Computed values

crystal & symmetry & system & method & remark & result \\
\hline
rutile GeO$_{2}$ & P4$_{2}$/mnm & Al$_{Ge}$-H$_{i}$ pair, charge 0, C1 symmetry, local vibrational mode: the 2nd highest of 4, a bend or wag of H across its bond to O & r²SCAN & - & harmonic frequency shift on replacing the defect's hydrogen with deuterium -343.6 cm⁻¹; ratio of harmonic wavenumbers before and after replacing the H atom in the defect with deuterium 1.373; change in harmonic vibrational frequency on ¹⁸O labelling of one ¹⁶O lying 0.98 Å from the H of the defect -1.7 cm⁻¹ \\
3C-SiC & F$\bar{4}$3m & P$_{Si}$-H$_{i}$ pair, 3C polytype, charge 0, C3v symmetry, local vibrational mode: the 4th highest of 4 found about its light atoms, mostly of atoms other than the defect's H and P, in a phonon gap & r²SCAN & its lab check passed, but had no case like this; the defect has a further local mode, which wasn't calculated & harmonic wavenumber shift on replacing ¹²C with ¹³C at a neighboring site 1.90 Å from the defect P atom -16.1 cm⁻¹ \\